Computed values

## Mg₂SiO₄ in P3̄m1, no. 164, As substitutional on Si, 1 in 6
r2SCAN results
substitution energy E_sub: 6.8 eV

## BiTaO₄ in P1̄, no. 2, Li substitutional on Bi (site 2 of 2), 1 in 4
HSE06 results
substitution energy E_sub: 1.7 eV

## Li₂BaSiTe₄(100) surface in I4̄2m, no. 121, 11.2 Å film
r2SCAN+SOC results
remark: doubtful: it includes the strain energy of another functional's geometry
specific surface energy: 0.3 J/m²

## SnH2F2 in P21
LDA results
conduction-band effective mass: 0.72 mₑ

## ScTeS in Cmcm, no. 63, neutral interstitial O atom, 36-atom cell
optPBE-vdW results
density of states within about 0.4 eV of the Fermi energy: 0.232 states/eV per atom

## In2SeS in P3m1, As substituting for Se (site 2 of 3), 1 in 9
B1WC results
remark: doubtful
theoretical widest DOS gap near the Fermi level EF: 0.371 eV
theoretical occupied-unoccupied gap: 0.371 eV

## orthorhombic PtSi in Pnma, Zr substituting for Pt, 6.25% Zr
HSE06 results
density of states within about 0.4 eV of the Fermi energy: 0.227 states/eV per atom

## In₂S₂Te in I4₁md, no. 109, Br substitutional on S, 1 in 12
PBEsol results
theoretical widest DOS gap near the Fermi level EF: 1.042 eV
theoretical occupied-unoccupied gap: 0.000 eV